First-principles data

gas-phase reaction P(OMe)3 + H2O → P(OH)(OMe)2 + MeOH
functional: transition-state theory on CCSD(T)//PBE0-D3(BJ)
remark: not checked against measurements; the barrier from the reactants' complex may be much higher
log10 of the reaction frequency per molecule (s⁻¹) in 100 Pa of co-reactant at 200 °C: -16.4
log10 of the reaction frequency per molecule (s⁻¹) in 100 Pa of co-reactant at 300 °C: -13.2
log10 of the reaction frequency per molecule (s⁻¹) in 100 Pa of co-reactant at 400 °C: -10.9

gas-phase oxidative addition RhCp(CO) + HI → RhHCpI(CO)
functional: ωB97X-D3(BJ)
Rh Hirshfeld charge (product): 0.28 e